Calculated properties

Calculations on interstitial hydrogen near the SiO$_{2}$-on-Si$_{0.75}$Ge$_{0.25}$(001) interface, Si$_{0.75}$Ge$_{0.25}$ strained to Si (3.9 Å into the Si0.75Ge0.25 from interface 2, bonded to 2 Si at charge +1, bonded to 1 Si at charge -1) with HSE06 hybrid DFT (remark: one site in one model; a metastable level; this method missed its lab check; includes rebonding) yield an optical (vertical) defect level for charge -1 → 0, referenced to the valence band edge of Si$_{0.75}$Ge$_{0.25}$ of -0.02 eV, a reorganization energy in the final charge state, q = -1 → 0 of 0.39 eV and a ΔQ (0/-1) of 6.1 amu^½ Å.